First-principles data

With binary-encounter-Bethe (BEB) theory on G0W0 levels//ωB97X-D3(BJ), we obtain for gaseous Ga(SH)3 (name: tris(sulfanyl)gallium) (remark: not checked against measurements) a 100 eV total electron ionisation (EI) cross-section of 14.4 Å², a 200 eV total electron ionisation (EI) cross-section of 11.1 Å², a 500 eV total electron ionisation (EI) cross-section of 6.47 Å² and a 1000 eV total electron ionisation (EI) cross-section of 3.96 Å².